According to r²SCAN, monoclinic K₂CdO₂ [C2/c, monoclinic] has a magnetic moment of 0.00 Bohr magnetons per atom.
According to r²SCAN, tetragonal Be₄HgPo₄Te [I4̄, tetragonal] has a magnetic moment of 0.00 Bohr magnetons per atom.
According to r²SCAN, cubic Pt₆CuSi [Fm3̄m, cubic] has a magnetic moment of 0.00 Bohr magnetons per atom.
According to HSE06+D3, rhombohedral WS₂ (tungsten disulphide) [R3m, rhombohedral] has a magnetic moment of 0.00 Bohr magnetons per atom.
At the r²SCAN level, monoclinic HfZrN₂IBr [Pm, monoclinic] shows a magnetic moment of 0.00 Bohr magnetons per atom.
At the HSE06 level, rhombohedral AgCdI₃ [R3̄, rhombohedral] shows a magnetic moment of 0.00 Bohr magnetons per atom.
At the r2SCAN+rVV10 level, Sc3RuBr4 [P21/m] shows a magnetic moment of 0.00 Bohr magnetons per atom.
According to r2SCAN+rVV10, Al3SbTe3 [P-3m1] has a magnetic moment of 0.00 Bohr magnetons per atom.
According to r²SCAN, Y3Cu5 [Pnma] has a magnetic moment of 0.00 Bohr magnetons per atom.
According to optB86b-vdW, IrS2 [P-3m1] has a magnetic moment of 0.00 Bohr magnetons per atom.
According to r²SCAN, triclinic Cd₂B₂O₅ (cadmium pyroborate) [P1̄, triclinic] has a magnetic moment of 0.00 Bohr magnetons per atom.
According to r²SCAN, MnReO5 [P21/c] has a magnetic moment of 0.00 Bohr magnetons per atom.